Simulation summary

At the RPBE level, the Σ17(223)[1-10] symmetric tilt grain boundary of fcc iridium (remark: the same calculation in r2SCAN missed its lab check) shows a grain boundary formation energy of 1.282 J/m^2.
According to RPBE, the Σ43 (335)[1-10] symmetric tilt grain boundary in fluorite NiSi2 (remark: not checked against measurements) has a grain boundary formation energy of 0.762 J/m^2.
At the GGA-PBEsol level, the Σ61 (11 1 0)[001] symmetric tilt grain boundary in bcc Mo (remark: the same calculation in r2SCAN missed its lab check; may depend on the cell's size) shows a grain boundary formation energy of 1.374 J/m^2.
According to GGA-PBEsol, the asymmetric 26.5° grain boundary (7 -12 4)/(-13 -6 2) (Σ19) in fcc Cu (remark: not checked against measurements; may depend on the cell's size) has a GBE of 1.04 J/m^2.
At the RPBE level, the beta-Sn [1-10](552) STGB (remark: the same calculation in r2SCAN missed its lab check; may depend on the cell's size; the boundary is a wide layer) shows a grain boundary formation energy of 0.199 J/m^2.
According to r²SCAN, the (32-51) twin boundary in WC-type WC (remark: not checked against measurements; a lower structure may exist) has a GBE of 4.222 J/m^2 and an interface excess volume per area of 0.40 angstrom.
According to RPBE, the Σ19 (116)[1-10] symmetric tilt grain boundary in rock-salt TiN (remark: not checked against measurements) has a grain boundary formation energy of 1.964 J/m^2.
At the r²SCAN level, the (10-12)[1-210] symmetric tilt grain boundary in AlB2-type TiB2 (remark: not checked against measurements) shows a GBE of 3.46 J/m^2 and an interface excess volume per area of 0.17 angstrom.